First-principles data

We ran r2SCAN on Ga5N2Sb3 in Cm and found that its mean distance from N to its 4 nearest neighbours is 2.104 Å.
We ran r2SCAN on In2Ga2Al2PN5 in C2 and found that its mean distance from N to its 4 nearest neighbours is 2.031 Å and its mean distance from P to its 4 nearest neighbours is 2.320 Å.